Relaxed structures from a DFT study of H2O adsorbed on Ru(10-15) precovered with 5.9 C2H5 per nm²

They can include metastable forms and reference structures, such as a clean host or a free molecule. Learned potentials proposed many of the starting structures, and made any amorphous part.

A slab (C16H42ORu80), relaxed in rev-vdW-DF2 with the first 40 atoms held:
139
Lattice="12.5651 0 0 -1.1695 10.7792 0 0 0 25" pbc="T T F"
Ru 6.883 0.747 6
Ru 6.591 3.442 6
Ru 6.299 6.136 6
Ru 6.006 8.831 6
Ru 0.308 0.034 6.134
Ru 0.016 2.728 6.134
Ru -0.276 5.423 6.134
Ru -0.569 8.118 6.134
Ru 4.544 1.856 6.803
Ru 4.252 4.551 6.803
Ru 3.96 7.246 6.803
Ru 3.667 9.941 6.803
Ru 10.535 1.143 6.937
Ru 10.242 3.838 6.937
Ru 9.95 6.533 6.937
Ru 9.657 9.227 6.937
Ru 2.498 0.271 7.607
Ru 2.205 2.966 7.607
Ru 1.913 5.661 7.607
Ru 1.621 8.355 7.607
Ru 8.196 2.252 7.741
Ru 7.903 4.947 7.741
Ru 7.611 7.642 7.741
Ru 7.318 10.337 7.741
Ru 0.159 1.381 8.411
Ru -0.134 4.075 8.411
Ru -0.426 6.77 8.411
Ru -0.718 9.465 8.411
Ru 6.149 0.667 8.544
Ru 5.857 3.362 8.544
Ru 5.564 6.057 8.544
Ru 5.272 8.752 8.544
Ru 10.385 2.49 9.214
Ru 10.092 5.185 9.214
Ru 9.8 7.88 9.214
Ru 9.508 10.574 9.214
Ru 3.81 1.777 9.348
Ru 3.518 4.471 9.348
Ru 3.225 7.166 9.348
Ru 2.933 9.861 9.348
Ru 8.341 0.901 10.005
Ru 8.055 3.601 10.007
Ru 7.759 6.286 10.003
Ru 7.465 8.995 10.002
Ru 1.768 0.195 10.124
Ru 1.474 2.888 10.128
Ru 1.173 5.576 10.107
Ru 0.895 8.254 10.128
Ru 5.996 2.006 10.802
Ru 5.705 4.725 10.779
Ru 5.418 7.4 10.761
Ru 5.117 10.092 10.779
Ru 11.977 1.309 10.93
Ru 11.667 4.006 10.912
Ru 11.386 6.695 10.922
Ru 11.094 9.377 10.931
Ru 3.937 0.421 11.62
Ru 3.646 3.128 11.645
Ru 3.333 5.833 11.632
Ru 3.081 8.495 11.642
Ru 9.645 2.409 11.707
Ru 9.361 5.097 11.726
Ru 9.034 7.791 11.72
Ru 8.746 10.489 11.718
Ru 1.603 1.529 12.306
Ru 0.707 9.615 12.332
Ru 7.286 3.524 12.435
Ru 1.251 4.238 12.353
Ru 0.924 6.976 12.41
Ru 7.602 0.835 12.515
Ru 6.964 6.223 12.468
Ru 6.666 8.916 12.455
Ru 12.143 0.006 13.081
Ru 11.911 2.556 13.147
Ru 11.214 8.044 13.131
Ru 11.529 5.239 13.158
Ru 5.232 1.967 13.332
Ru 5.048 4.618 13.257
Ru 4.756 7.316 13.296
Ru 4.439 10.003 13.254
C 0.772 8.129 14.236
H 1.127 9.235 14.191
H 2.649 5.156 14.273
H 9.143 1.98 14.395
H 2.676 3.614 14.377
C 8.365 1.205 14.508
O 2.06 4.38 14.483
H 8.993 8.503 14.499
H -0.276 8.267 14.695
H 3.061 10.159 14.669
H 8.66 10.404 14.727
H 9.523 6.853 14.776
C 9.861 7.898 14.789
C 4.679 0.411 14.892
H 3.738 1 14.919
H 11.994 0.263 14.983
C 12.139 1.412 14.97
H 5.949 2.579 15.031
H 7.561 1.659 15.104
C 5.7 3.698 15.056
H 2.642 7.523 15.137
C 8.933 0.004 15.242
H 6.714 4.1 15.236
C 11.367 4.874 15.225
H 1.714 1.275 15.34
H 7.047 9.948 15.294
H 9.177 5.003 15.355
C 5.194 7.495 15.373
C 1.577 7.551 15.405
H 11.213 1.725 15.489
H 11.643 5.898 15.546
H -0.389 4.213 15.57
H 6.879 6.12 15.616
H 1.251 6.528 15.64
H 7.338 7.822 15.56
H 9.826 3.395 15.684
H 4.942 8.53 15.67
C 0.808 1.66 15.836
C 10.022 4.468 15.818
H 4.416 6.848 15.819
C 6.566 7.13 15.92
H 0.962 2.732 16.03
H 3.891 3.297 16.241
C 10.351 8.292 16.18
H 10.672 9.345 16.235
H 5.195 10.711 16.222
H 9.223 0.261 16.282
C 5.356 0.366 16.262
C 4.801 3.914 16.278
H 1.47 8.165 16.318
H 4.483 4.962 16.369
H 11.192 7.671 16.528
H 5.449 1.368 16.703
H 0.726 1.154 16.816
H 9.989 4.679 16.903
H 9.538 8.165 16.919
H 6.58 7.164 17.027
H 3.593 10.534 16.964
H 5.335 3.661 17.212

A slab (C16H42ORu80), relaxed in rev-vdW-DF2 with the first 40 atoms held:
139
Lattice="12.5651 0 0 -1.1695 10.7792 0 0 0 25" pbc="T T F"
Ru 6.883 0.747 6
Ru 6.591 3.442 6
Ru 6.299 6.136 6
Ru 6.006 8.831 6
Ru 0.308 0.034 6.134
Ru 0.016 2.728 6.134
Ru -0.276 5.423 6.134
Ru -0.569 8.118 6.134
Ru 4.544 1.856 6.803
Ru 4.252 4.551 6.803
Ru 3.96 7.246 6.803
Ru 3.667 9.941 6.803
Ru 10.535 1.143 6.937
Ru 10.242 3.838 6.937
Ru 9.95 6.533 6.937
Ru 9.657 9.227 6.937
Ru 2.498 0.271 7.607
Ru 2.205 2.966 7.607
Ru 1.913 5.661 7.607
Ru 1.621 8.355 7.607
Ru 8.196 2.252 7.741
Ru 7.903 4.947 7.741
Ru 7.611 7.642 7.741
Ru 7.318 10.337 7.741
Ru 0.159 1.381 8.411
Ru -0.134 4.075 8.411
Ru -0.426 6.77 8.411
Ru -0.718 9.465 8.411
Ru 6.149 0.667 8.544
Ru 5.857 3.362 8.544
Ru 5.564 6.057 8.544
Ru 5.272 8.752 8.544
Ru 10.385 2.49 9.214
Ru 10.092 5.185 9.214
Ru 9.8 7.88 9.214
Ru 9.508 10.574 9.214
Ru 3.81 1.777 9.348
Ru 3.518 4.471 9.348
Ru 3.225 7.166 9.348
Ru 2.933 9.861 9.348
Ru 8.336 0.899 10.014
Ru 8.06 3.605 10.003
Ru 7.747 6.276 10.011
Ru 7.466 8.996 10.005
Ru 1.761 0.194 10.11
Ru 1.484 2.894 10.124
Ru 1.19 5.58 10.115
Ru 0.898 8.281 10.114
Ru 5.997 1.994 10.792
Ru 5.694 4.698 10.767
Ru 5.405 7.389 10.796
Ru 5.11 10.111 10.797
Ru 11.961 1.298 10.94
Ru 11.683 3.975 10.944
Ru 11.4 6.717 10.927
Ru 11.091 9.402 10.914
Ru 3.905 0.418 11.594
Ru 3.356 5.812 11.627
Ru 9.617 2.38 11.7
Ru 3.644 3.122 11.658
Ru 9.35 5.095 11.719
Ru 9.045 7.778 11.715
Ru 3.07 8.534 11.655
Ru 8.775 10.505 11.706
Ru 1.573 1.503 12.308
Ru 1.033 6.946 12.295
Ru 0.685 9.618 12.325
Ru 1.25 4.243 12.36
Ru 6.675 8.9 12.447
Ru 7.573 0.788 12.47
Ru 7.289 3.503 12.47
Ru 7.01 6.266 12.476
Ru 11.521 5.418 13.068
Ru 11.415 7.989 13.143
Ru 11.059 10.722 13.148
Ru 11.923 2.685 13.161
Ru 5.357 1.985 13.278
Ru 4.973 4.616 13.295
Ru 4.665 7.358 13.328
Ru 4.399 10 13.386
H 9.122 7.696 13.77
C 8.026 7.424 13.978
H 7.609 8.446 14.242
H 7.577 3.6 14.299
H 1.325 4.44 14.326
H 9.777 3.403 14.361
H 9.785 1.876 14.528
C 6.496 3.244 14.624
C 0.7 3.527 14.646
H 3.016 4.985 14.588
H 1.348 10.748 14.571
H 3.314 6.666 14.701
H 4.291 1.532 14.79
H 2.408 2.191 14.774
O 10.272 2.681 14.826
C 3.849 5.67 14.821
C 4.627 0.43 14.906
H 6.035 4.272 14.874
H 5.591 7.812 14.934
H 11.298 5.78 15.014
C 11.546 6.904 14.993
H 8.675 5.7 15.132
C 5.131 8.858 15.127
H 2.262 9.392 15.228
H 8.428 10.64 15.162
C 10.627 10.691 15.213
H -0.022 4.01 15.33
C 8.053 6.597 15.274
H 1.129 6.721 15.349
H 6.071 9.425 15.266
C 2.158 10.485 15.273
C 1.648 2.633 15.437
H 11.953 0.965 15.505
H 10.652 7.308 15.505
H 7.046 6.261 15.558
H 9.18 9.123 15.65
H 11.448 10.104 15.665
C 9.274 10.213 15.729
H 5.312 0.47 15.762
C 0.23 7.117 15.847
H 7.348 1.686 15.886
H 1.116 1.815 15.941
C 6.809 2.64 16.002
H 0.4 8.191 16.022
H 8.465 7.171 16.125
H 2.186 3.21 16.214
C 4.302 5.468 16.266
H 1.822 10.751 16.294
H 3.481 8.175 16.426
H 4.461 4.398 16.47
H 5.234 5.996 16.514
C 4.426 8.734 16.479
H 5.883 2.441 16.56
H 7.434 3.315 16.61
H 0.145 6.627 16.835
H 9.133 10.482 16.792
H 4.2 9.717 16.913
H 3.532 5.818 16.977
H 5.076 8.214 17.203

A slab (C16H42ORu80), relaxed in rev-vdW-DF2 with the first 40 atoms held:
139
Lattice="12.5651 0 0 -1.1695 10.7792 0 0 0 25" pbc="T T F"
Ru 6.883 0.747 6
Ru 6.591 3.442 6
Ru 6.299 6.136 6
Ru 6.006 8.831 6
Ru 0.308 0.034 6.134
Ru 0.016 2.728 6.134
Ru -0.276 5.423 6.134
Ru -0.569 8.118 6.134
Ru 4.544 1.856 6.803
Ru 4.252 4.551 6.803
Ru 3.96 7.246 6.803
Ru 3.667 9.941 6.803
Ru 10.535 1.143 6.937
Ru 10.242 3.838 6.937
Ru 9.95 6.533 6.937
Ru 9.657 9.227 6.937
Ru 2.498 0.271 7.607
Ru 2.205 2.966 7.607
Ru 1.913 5.661 7.607
Ru 1.621 8.355 7.607
Ru 8.196 2.252 7.741
Ru 7.903 4.947 7.741
Ru 7.611 7.642 7.741
Ru 7.318 10.337 7.741
Ru 0.159 1.381 8.411
Ru -0.134 4.075 8.411
Ru -0.426 6.77 8.411
Ru -0.718 9.465 8.411
Ru 6.149 0.667 8.544
Ru 5.857 3.362 8.544
Ru 5.564 6.057 8.544
Ru 5.272 8.752 8.544
Ru 10.385 2.49 9.214
Ru 10.092 5.185 9.214
Ru 9.8 7.88 9.214
Ru 9.508 10.574 9.214
Ru 3.81 1.777 9.348
Ru 3.518 4.471 9.348
Ru 3.225 7.166 9.348
Ru 2.933 9.861 9.348
Ru 8.356 0.909 10.006
Ru 8.043 3.585 10.019
Ru 7.763 6.304 10.011
Ru 7.456 8.984 10.007
Ru 1.774 0.189 10.124
Ru 1.476 2.878 10.106
Ru 1.191 5.584 10.114
Ru 0.876 8.276 10.105
Ru 5.987 2.005 10.767
Ru 5.696 4.695 10.797
Ru 5.398 7.42 10.803
Ru 5.123 10.082 10.789
Ru 11.988 1.293 10.943
Ru 11.381 6.702 10.927
Ru 11.09 9.39 10.93
Ru 11.691 4.011 10.951
Ru 3.643 3.12 11.622
Ru 3.366 5.842 11.649
Ru 3.023 8.508 11.593
Ru 3.932 0.42 11.666
Ru 9.653 2.402 11.698
Ru 9.334 5.083 11.727
Ru 9.073 7.821 11.704
Ru 8.758 10.478 11.7
Ru 1.568 1.516 12.33
Ru 1.332 4.233 12.303
Ru 0.994 6.91 12.319
Ru 0.662 9.611 12.338
Ru 7.58 0.814 12.459
Ru 7.296 3.576 12.481
Ru 6.966 6.211 12.45
Ru 6.697 8.877 12.466
Ru 12.183 0.018 13.149
Ru 11.91 2.68 13.099
Ru 11.72 5.281 13.167
Ru 11.36 7.987 13.154
Ru 5.26 1.925 13.29
Ru 4.957 4.669 13.329
Ru 4.485 10.08 13.279
Ru 4.678 7.317 13.384
H 9.437 5.04 13.756
C 8.336 4.756 13.963
H 7.918 5.774 14.247
H 7.904 0.893 14.287
C 6.817 0.557 14.617
H 3.219 2.341 14.562
H 3.606 4.006 14.64
H 1.612 8.234 14.57
H 2.424 0.144 14.715
H 10.386 1.142 14.815
C 4.099 2.981 14.774
H 3.411 9.681 14.793
C 11.078 0.291 14.95
H 6.353 1.583 14.866
H 5.862 5.129 14.943
C 3.741 8.571 14.888
H 11.773 3.027 15.043
C 11.933 4.163 15.006
H 9.269 10.17 14.953
H 8.988 3.004 15.078
C 5.394 6.175 15.127
H 2.468 6.789 15.135
C 8.387 3.91 15.247
C 11.111 7.697 15.218
C 2.418 7.883 15.239
H 8.96 8.162 15.233
H 6.33 6.744 15.287
H 1.51 4.005 15.359
H 11.023 4.521 15.525
H 11.582 8.657 15.506
H 7.382 3.591 15.557
H 11.772 6.905 15.605
O 2.656 0.176 15.673
C 0.618 4.429 15.845
H 9.362 6.522 15.757
C 9.702 7.566 15.789
H 4.42 8.592 15.75
H 6.5 9.779 15.878
H 0.79 5.507 15.977
C 5.959 10.731 15.994
H 1.788 0.209 16.111
H 8.834 4.468 16.091
C 4.551 2.777 16.217
C 11.841 0.432 16.264
H -0.074 1.321 16.275
H 2.113 8.119 16.275
H 4.641 1.702 16.426
H 3.686 5.521 16.359
H 5.508 3.265 16.452
C 4.644 6.052 16.453
H 11.29 10.326 16.484
H 7.756 0.63 16.599
H 5.032 10.54 16.552
H 9.667 7.889 16.846
H 3.8 3.17 16.925
H 0.536 3.979 16.853
H 4.432 7.036 16.891
H 11.141 0.536 17.115
H 5.254 5.503 17.19

A slab (C16H42ORu80), relaxed in rev-vdW-DF2 with the first 40 atoms held:
139
Lattice="12.5651 0 0 -1.1695 10.7792 0 0 0 25" pbc="T T F"
Ru 6.883 0.747 6
Ru 6.591 3.442 6
Ru 6.299 6.136 6
Ru 6.006 8.831 6
Ru 0.308 0.034 6.134
Ru 0.016 2.728 6.134
Ru -0.276 5.423 6.134
Ru -0.569 8.118 6.134
Ru 4.544 1.856 6.803
Ru 4.252 4.551 6.803
Ru 3.96 7.246 6.803
Ru 3.667 9.941 6.803
Ru 10.535 1.143 6.937
Ru 10.242 3.838 6.937
Ru 9.95 6.533 6.937
Ru 9.657 9.227 6.937
Ru 2.498 0.271 7.607
Ru 2.205 2.966 7.607
Ru 1.913 5.661 7.607
Ru 1.621 8.355 7.607
Ru 8.196 2.252 7.741
Ru 7.903 4.947 7.741
Ru 7.611 7.642 7.741
Ru 7.318 10.337 7.741
Ru 0.159 1.381 8.411
Ru -0.134 4.075 8.411
Ru -0.426 6.77 8.411
Ru -0.718 9.465 8.411
Ru 6.149 0.667 8.544
Ru 5.857 3.362 8.544
Ru 5.564 6.057 8.544
Ru 5.272 8.752 8.544
Ru 10.385 2.49 9.214
Ru 10.092 5.185 9.214
Ru 9.8 7.88 9.214
Ru 9.508 10.574 9.214
Ru 3.81 1.777 9.348
Ru 3.518 4.471 9.348
Ru 3.225 7.166 9.348
Ru 2.933 9.861 9.348
Ru 8.356 0.909 10.006
Ru 8.042 3.585 10.019
Ru 7.763 6.304 10.011
Ru 7.456 8.984 10.007
Ru 1.774 0.189 10.124
Ru 1.476 2.878 10.106
Ru 1.191 5.583 10.114
Ru 0.876 8.276 10.105
Ru 5.987 2.005 10.767
Ru 5.696 4.695 10.797
Ru 5.398 7.42 10.803
Ru 5.123 10.082 10.789
Ru 11.988 1.294 10.943
Ru 11.381 6.701 10.927
Ru 11.09 9.391 10.929
Ru 11.691 4.011 10.951
Ru 3.643 3.12 11.622
Ru 3.366 5.841 11.649
Ru 3.023 8.508 11.593
Ru 3.931 0.42 11.666
Ru 9.652 2.402 11.699
Ru 9.334 5.083 11.727
Ru 9.073 7.821 11.704
Ru 8.758 10.478 11.7
Ru 1.567 1.516 12.33
Ru 1.332 4.233 12.303
Ru 0.995 6.91 12.319
Ru 0.662 9.611 12.338
Ru 7.58 0.814 12.459
Ru 7.296 3.576 12.481
Ru 6.966 6.211 12.451
Ru 6.697 8.877 12.466
Ru 12.182 0.017 13.149
Ru 11.909 2.68 13.099
Ru 11.72 5.281 13.166
Ru 11.359 7.987 13.154
Ru 5.26 1.925 13.29
Ru 4.956 4.669 13.329
Ru 4.485 10.08 13.279
Ru 4.677 7.317 13.384
H 9.435 5.041 13.758
C 8.334 4.759 13.965
H 7.916 5.777 14.248
H 7.904 0.892 14.287
C 6.817 0.556 14.617
H 3.223 2.337 14.562
H 3.603 4.003 14.641
H 1.609 8.242 14.565
H 2.419 0.144 14.717
H 10.377 1.128 14.811
C 4.1 2.981 14.775
H 3.41 9.683 14.792
C 11.073 0.281 14.947
H 6.354 1.583 14.866
H 5.859 5.13 14.945
C 3.739 8.573 14.887
H 11.745 3.027 15.043
C 11.926 4.159 15.005
H 9.27 10.156 14.952
H 8.983 3.005 15.08
C 5.388 6.176 15.128
H 2.46 6.793 15.125
C 8.381 3.912 15.248
C 11.138 7.697 15.222
C 2.413 7.886 15.233
H 6.323 6.745 15.293
H 8.987 8.154 15.264
H 1.498 3.961 15.369
H 11.02 4.533 15.521
H 11.604 8.661 15.508
H 7.376 3.592 15.555
H 11.81 6.911 15.601
O 2.652 0.178 15.674
C 0.612 4.407 15.847
H 9.399 6.506 15.756
C 9.736 7.551 15.802
H 4.415 8.591 15.75
H 6.498 9.777 15.878
H 0.807 5.482 15.971
C 5.958 10.729 15.994
H 1.785 0.22 16.113
H 8.826 4.468 16.094
C 4.552 2.777 16.218
C 11.833 0.429 16.262
H -0.086 1.322 16.273
H 2.108 8.119 16.27
H 4.646 1.702 16.426
H 3.675 5.52 16.352
H 5.508 3.268 16.454
C 4.632 6.05 16.451
H 11.287 10.327 16.485
H 7.755 0.627 16.599
H 5.03 10.539 16.552
H 3.799 3.167 16.926
H 0.518 3.967 16.858
H 4.418 7.034 16.889
H 9.709 7.856 16.865
H 11.132 0.53 17.113
H 5.239 5.501 17.19

A slab (C16H42ORu80), relaxed in rev-vdW-DF2 with the first 40 atoms held:
139
Lattice="12.5651 0 0 -1.1695 10.7792 0 0 0 25" pbc="T T F"
Ru 6.883 0.747 6
Ru 6.591 3.442 6
Ru 6.299 6.136 6
Ru 6.006 8.831 6
Ru 0.308 0.034 6.134
Ru 0.016 2.728 6.134
Ru -0.276 5.423 6.134
Ru -0.569 8.118 6.134
Ru 4.544 1.856 6.803
Ru 4.252 4.551 6.803
Ru 3.96 7.246 6.803
Ru 3.667 9.941 6.803
Ru 10.535 1.143 6.937
Ru 10.242 3.838 6.937
Ru 9.95 6.533 6.937
Ru 9.657 9.227 6.937
Ru 2.498 0.271 7.607
Ru 2.205 2.966 7.607
Ru 1.913 5.661 7.607
Ru 1.621 8.355 7.607
Ru 8.196 2.252 7.741
Ru 7.903 4.947 7.741
Ru 7.611 7.642 7.741
Ru 7.318 10.337 7.741
Ru 0.159 1.381 8.411
Ru -0.134 4.075 8.411
Ru -0.426 6.77 8.411
Ru -0.718 9.465 8.411
Ru 6.149 0.667 8.544
Ru 5.857 3.362 8.544
Ru 5.564 6.057 8.544
Ru 5.272 8.752 8.544
Ru 10.385 2.49 9.214
Ru 10.092 5.185 9.214
Ru 9.8 7.88 9.214
Ru 9.508 10.574 9.214
Ru 3.81 1.777 9.348
Ru 3.518 4.471 9.348
Ru 3.225 7.166 9.348
Ru 2.933 9.861 9.348
Ru 8.334 0.893 10.017
Ru 8.057 3.608 10.009
Ru 7.754 6.291 10.011
Ru 7.476 8.995 10.006
Ru 1.77 0.186 10.107
Ru 1.48 2.891 10.117
Ru 1.182 5.582 10.126
Ru 0.9 8.272 10.129
Ru 5.988 1.998 10.797
Ru 5.701 4.732 10.793
Ru 5.409 7.397 10.771
Ru 5.11 10.083 10.762
Ru 11.98 1.314 10.945
Ru 11.663 4.002 10.925
Ru 11.38 6.701 10.912
Ru 11.107 9.377 10.931
Ru 3.938 0.422 11.619
Ru 3.65 3.141 11.629
Ru 3.338 5.83 11.631
Ru 9.633 2.395 11.723
Ru 9.37 5.126 11.712
Ru 9.063 7.793 11.697
Ru 3.063 8.498 11.686
Ru 8.763 10.486 11.71
Ru 1.619 1.52 12.294
Ru 0.951 6.917 12.345
Ru 0.682 9.615 12.323
Ru 7.254 3.505 12.447
Ru 1.267 4.216 12.354
Ru 7.576 0.87 12.488
Ru 6.954 6.211 12.474
Ru 6.688 8.906 12.477
Ru 11.314 8.098 13.141
Ru 11.015 10.761 13.088
Ru 11.981 2.565 13.165
Ru 11.56 5.285 13.151
Ru 5.232 1.967 13.321
Ru 5.045 4.626 13.297
Ru 4.377 10.047 13.277
Ru 4.765 7.407 13.362
H 9.687 2.337 13.793
C 8.59 2.058 13.984
H 2.886 3.736 14.225
H 8.165 3.076 14.264
H 7.169 8.961 14.291
O 2.042 4.202 14.481
H 2.313 5.135 14.616
H 1.622 6.934 14.575
H 2.36 10.393 14.589
H 3.898 1.277 14.692
C 6.276 8.307 14.688
C 4.406 0.263 14.801
H 7.599 6.579 14.897
H 11.883 0.289 15.017
C 12.14 1.408 14.999
H 6.043 2.52 15.004
H 9.644 9.048 15.02
H 9.243 0.313 15.106
C 5.647 3.6 15.106
C 10.442 8.286 15.055
C 11.563 4.958 15.23
C 3.74 7.02 15.227
H 9.938 7.315 15.183
C 8.602 1.195 15.257
H 6.601 4.111 15.334
H 2.087 8.461 15.297
H 5.773 9.046 15.34
H 1.688 1.092 15.426
H 3.889 5.947 15.436
C 2.268 7.38 15.37
H 7.597 0.829 15.507
H 11.243 1.825 15.494
H -0.271 4.192 15.527
H 9.409 5.341 15.457
H -0.579 5.929 15.545
C 6.99 7.249 15.536
H 9.888 3.668 15.759
C 0.81 1.577 15.883
C 10.206 4.712 15.882
H 1.058 2.637 16.03
H 4.303 7.543 16.018
H 8.984 1.755 16.131
H 6.272 6.619 16.082
H -0.616 9.514 16.076
C 4.897 0.079 16.235
H 3.776 3.123 16.186
C 11.422 8.556 16.194
C 4.747 3.613 16.346
H 1.858 7.032 16.339
H 7.675 7.709 16.271
H -0.373 7.776 16.274
H 4.014 9.813 16.426
H 5.764 0.711 16.476
H 4.545 4.64 16.683
H 0.656 1.124 16.88
H 4.098 0.33 16.956
H 10.242 4.919 16.969
H 5.239 3.094 17.188
H 10.893 8.584 17.166

A slab (C16H40Ru80), relaxed in rev-vdW-DF2 with the first 40 atoms held:
136
Lattice="12.5651 0 0 -1.1695 10.7792 0 0 0 25" pbc="T T F"
Ru 6.883 0.747 6
Ru 6.591 3.442 6
Ru 6.299 6.136 6
Ru 6.006 8.831 6
Ru 0.308 0.034 6.134
Ru 0.016 2.728 6.134
Ru -0.276 5.423 6.134
Ru -0.569 8.118 6.134
Ru 4.544 1.856 6.803
Ru 4.252 4.551 6.803
Ru 3.96 7.246 6.803
Ru 3.667 9.941 6.803
Ru 10.535 1.143 6.937
Ru 10.242 3.838 6.937
Ru 9.95 6.533 6.937
Ru 9.657 9.227 6.937
Ru 2.498 0.271 7.607
Ru 2.205 2.966 7.607
Ru 1.913 5.661 7.607
Ru 1.621 8.355 7.607
Ru 8.196 2.252 7.741
Ru 7.903 4.947 7.741
Ru 7.611 7.642 7.741
Ru 7.318 10.337 7.741
Ru 0.159 1.381 8.411
Ru -0.134 4.075 8.411
Ru -0.426 6.77 8.411
Ru -0.718 9.465 8.411
Ru 6.149 0.667 8.544
Ru 5.857 3.362 8.544
Ru 5.564 6.057 8.544
Ru 5.272 8.752 8.544
Ru 10.385 2.49 9.214
Ru 10.092 5.185 9.214
Ru 9.8 7.88 9.214
Ru 9.508 10.574 9.214
Ru 3.81 1.777 9.348
Ru 3.518 4.471 9.348
Ru 3.225 7.166 9.348
Ru 2.933 9.861 9.348
Ru 8.36 0.907 10.004
Ru 8.042 3.583 10.022
Ru 7.76 6.304 10.012
Ru 7.457 8.984 10.01
Ru 1.775 0.19 10.121
Ru 1.477 2.879 10.105
Ru 1.19 5.585 10.111
Ru 0.877 8.278 10.107
Ru 5.986 2.002 10.761
Ru 5.695 4.694 10.795
Ru 5.396 7.42 10.803
Ru 5.126 10.081 10.79
Ru 11.988 1.296 10.941
Ru 11.69 4.013 10.95
Ru 11.379 6.702 10.926
Ru 11.089 9.38 10.925
Ru 3.645 3.117 11.617
Ru 3.362 5.846 11.649
Ru 3.024 8.508 11.597
Ru 3.931 0.422 11.667
Ru 9.654 2.397 11.702
Ru 9.331 5.084 11.727
Ru 9.074 7.82 11.702
Ru 8.767 10.479 11.709
Ru 1.573 1.519 12.322
Ru 1.334 4.238 12.3
Ru 0.991 6.907 12.317
Ru 0.662 9.62 12.337
Ru 7.591 0.813 12.453
Ru 7.28 3.574 12.485
Ru 6.954 6.204 12.457
Ru 6.693 8.871 12.47
Ru 11.91 2.683 13.094
Ru 12.206 0.025 13.15
Ru 11.718 5.283 13.163
Ru 11.365 7.99 13.157
Ru 5.267 1.935 13.289
Ru 4.95 4.658 13.324
Ru 4.495 10.087 13.282
Ru 4.668 7.334 13.396
H 9.4 5.047 13.767
C 8.302 4.761 13.971
H 7.871 5.78 14.244
H 7.926 0.922 14.27
H 3.07 2.263 14.498
C 6.848 0.565 14.61
H 3.577 3.898 14.639
H 1.58 8.47 14.63
C 3.984 2.841 14.752
H 3.49 9.737 14.827
H 6.372 1.579 14.879
C 3.737 8.6 14.911
H 11.794 3.053 15.045
C 11.915 4.19 15.01
H 5.798 5.092 14.96
C 11.508 0.329 15.12
H 8.947 3.023 15.11
C 5.291 6.127 15.134
H 2.3 6.939 15.133
H 10.77 1.147 15.18
C 11.018 7.709 15.213
H 8.897 8.299 15.169
C 8.348 3.933 15.266
C 2.36 8.028 15.273
H 9.773 10.178 15.294
H 1.494 4.12 15.375
H 6.208 6.706 15.356
H 10.989 4.522 15.518
H 11.525 8.633 15.549
H 7.341 3.621 15.58
H 9.184 6.621 15.648
H 11.614 6.87 15.604
C 9.583 7.642 15.728
H 4.421 8.572 15.769
H 6.577 9.772 15.819
C 0.582 4.501 15.859
H 0.573 1.483 16.019
H 0.709 5.585 15.999
H -0.322 10.519 16.045
C 6.033 10.718 15.968
C 0.068 0.513 16.139
H 8.797 4.502 16.102
C 4.395 2.585 16.201
H 3.499 5.465 16.235
H 2.099 8.248 16.326
H 4.504 1.504 16.381
C 4.463 5.963 16.409
H 5.347 3.067 16.473
H 7.842 0.611 16.566
H 5.126 10.507 16.553
H 9.53 7.929 16.795
H 3.628 2.955 16.905
H 0.513 4.042 16.863
H 4.25 6.933 16.878
H 12.244 0.461 17.174
H 5.014 5.365 17.155
